Simulation summary

TbNi2B6 [Immm] by DFT-PBEsol → crystallographic density Dx 7.10 g/cm3, Fermi-level density of states 0.28 per eV per atom
orthorhombic BaBiO2I [Cmcm, orthorhombic] by DFT-r2SCAN → crystallographic density Dx 6.56 g/cm3, decomposition energy (negative if stable) -75 meV atom⁻¹, E_coh 4.27 eV atom⁻¹
Zr3Nb2Si3B [P63/mcm] by DFT-r2SCAN → crystallographic density Dx 6.28 g/cm3, E_coh 6.46 eV atom⁻¹, Fermi-level density of states 0.292 per eV per atom
TcAlGe [C2/c] by DFT-r2SCAN → crystallographic density Dx 7.71 g/cm3, E_coh 4.95 eV atom⁻¹
orthorhombic BaSbF5 [Pbcm, orthorhombic] by r²SCAN+rVV10 → crystallographic density Dx 4.95 g/cm3, decomposition energy (negative if stable) -67 meV atom⁻¹, E_coh 4.66 eV atom⁻¹
LuSi [Cmcm] by DFT-PBE → crystallographic density Dx 8.42 g/cm3, decomposition energy (negative if stable) -74 meV atom⁻¹, E_coh 5.15 eV atom⁻¹, Fermi-level density of states 0.46 per eV per atom; vs expt.: density = 8.461 g/cm³ (X-ray)
layered LCO by DFT-r2SCAN → crystallographic density Dx 5.12 g/cm3, decomposition energy (negative if stable) -53 meV atom⁻¹, E_coh 4.75 eV atom⁻¹; vs expt.: density = 5.1 g/cm³
CsCl-type LiMg by DFT-r2SCAN → crystallographic density Dx 1.28 g/cm3, decomposition energy (negative if stable) -3 meV atom⁻¹, E_coh 1.70 eV atom⁻¹, Fermi-level density of states 0.39 per eV per atom